DFT results

low-cristobalite SiO$_2$(101) carrying 4.9 single silanol (≡Si–OH) sites per nm², etch step (*O)SiF3 + H2O(g) + H2O(g) → *OH + H2O(g) + SiF3(OH)(g) (H2O breaking the last Si-O back bond, with a second H2O as the proton's relay; once the site has reacted with 2 HF), A$_{cell}$ = 1.63 nm² by HSE06-D3(BJ)//r2SCAN+rVV10 with a ωB97M-V cluster correction (remark: r2SCAN+rVV10 missed its lab check on barriers; a higher saddle may lie on the way; the saddle covers only a later part of the step; the saddle covers only part of the step) → transition-state energy relative to the adsorbed products 0.73 eV
Si dangling bond back-bonded to three C atoms near the SiO$_2$/4H-SiC(1$\bar{1}$00) interface, 0.2 Å into the 4H-SiC from interface 1, total charge 0, reaction: Si• + HF → Si-F + H by HISS (remark: one path at one site in one model; the released atom ends up bonded, not free; a higher saddle may be missing; the products have a lower arrangement; not checked against measurements) → reverse energy barrier 0.86 eV
bare rutile SnO2(110), ligand transfer O* + COF2 → O-COF* + F*, which hands F to a top Sn atom (originally bonded to 5 O), 1.29 nm² cell by ωB97M-V//r2SCAN+rVV10 (remark: not checked against measurements; a barrierless path may exist; a higher saddle may lie on the way; sensitive to the slab's thickness; the saddle covers only a later part of the step; the saddle covers only part of the step) → reverse activation barrier, E$_a$,rev 1.80 eV
germanium (100) surface in the 2×1 reconstruction with one bromine atom at each end of every dimer, etch step (*Ge)GeBr3 + HCl(g) → *GeH + GeBr3Cl(g) (HCl breaking the last Ge-Ge back bond; once the site has reacted with 2 Br2), A$_{cell}$ = 1.28 nm² by rev-vdW-DF2//r2SCAN+rVV10 (remark: r2SCAN+rVV10 missed its lab check on barriers; a barrierless path may exist; a higher saddle may lie on the way; includes the strain of a crowded layer; may include the relief of strain in an etched pit; other bonds change too; the saddle covers only a later part of the step; the saddle covers only part of the step) → transition-state energy relative to the adsorbed products 1.81 eV
β-Si$_3$N$_4$(0001) with 6.0 × 10¹⁴ NH$_2$/cm² and 6.0 × 10¹⁴ NH/cm², etch step (*N)2(*NH)Zr(NH2) + HF(g) + H2O(g) → (*N)2(*NH)ZrF + H2O(g) + NH3(g) (HF replacing NH2, with H2O as the proton's relay; Zr in place of the reacting Si atom; the site also has a dative bond to *NH), A$_{cell}$ = 1.50 nm² by HSE06-D3(BJ)//r2SCAN+rVV10 (remark: r2SCAN+rVV10 missed its lab check on barriers; a barrierless path may exist; a higher saddle may lie on the way; the saddle covers only a later part of the step; the saddle covers only part of the step; the saddle may be that of another motion) → transition-state energy relative to the adsorbed products 0.20 eV
V_O near the a-SiO$_2$/β-Ga$_2$O$_3$($\bar{2}$01) interface, 5.1 Å into the amorphous SiO2 from interface 1, total charge 0, reaction: Si-Si + H2 → Si-H + H-Si by HISS (remark: one path at one site in one model; not checked against measurements) → reverse energy barrier 2.88 eV
clean NiO(100) slab, etch step CF3I(g) → CF3 (near the surface, with no covalent bond to it) + I (on 2 Ni) (CF3I breaking its C-I bond), 1.38 nm² slab cell by r2SCAN+rVV10 (remark: not checked against measurements; a structure isn't fully relaxed; no Hubbard U; the product is barely a minimum) → reverse activation barrier, E$_a$,rev 0.01 eV
unsaturated Si bond on an Si atom bonded to one Ge, one O and one Si near the interface of HfO$_2$/SiO$_2$ on Si$_{0.75}$Ge$_{0.25}$(001) with the in-plane lattice constant of Si, 0.6 Å into the Si0.75Ge0.25 from interface 1, the upper (001) face of Si0.75Ge0.25 against SiO2, total charge 0, reaction: Si• + H2O → Si-OH + H by r2SCAN (remark: one path at one site in one model; the released atom ends up bonded, not free; an end point may not be fully relaxed; the products have a lower arrangement; not checked against measurements) → reverse energy barrier 0.62 eV
otherwise H-covered Si(001)-2×1, reaction GeH3SiH3(g) → GeH3* + SiH3* (dissociative adsorption) at neighbouring atoms of two dimers in one row (bare Si and bare Si), 2.36 nm² cell by HSE06-D3(BJ)//r2SCAN+rVV10 (remark: r2SCAN+rVV10 missed its lab check on barriers; other bonds change too; the product isn't quite the equation's) → barrier for the reverse reaction 1.16 eV
bare (1$\bar{1}$02)-oriented α-Al$_2$O$_3$ surface, etch step PF3(g) → F (on 1 Al) + PF2 (on 2 Al and 1 O) (PF3 breaking its P-F bond), A$_{cell}$ = 1.22 nm² by RPBE//r2SCAN+rVV10 (remark: not checked against measurements; the path starts from an adduct; the saddle covers only a later part of the step; the saddle covers only part of the step) → reverse activation barrier 0.05 eV
an As dangling bond (backed by two Ga and one In) near the interface of Al2O3 on In0.5Ga0.5As(110), 1.1 Å into the In0.5Ga0.5As from interface 2, the lower (110) face of In0.5Ga0.5As against Al2O3, total charge 0, reaction: As-H → bare As + H on a nearby anion by HSE06 (remark: one path at one site in one model; an end point may not be fully relaxed; the climb out of an intermediate well exceeds this barrier; more than one step, with one saddle converged; not checked against measurements) → reverse energy barrier 0.84 eV
Si(001)-(2×1):Cl, reaction SiH4(g) + Cl* → H* + SiH3Cl(g) (exchange with a surface group; the two bonds swap partners) at a surface Ge atom next to Ge, in-plane supercell area 2.36 nm² by RPBE//r2SCAN+rVV10 (remark: not checked against measurements; a higher saddle may lie on the way; other bonds change too; the saddle covers only a later part of the step; the saddle covers only part of the step) → barrier for the back reaction of the adsorbed products 1.38 eV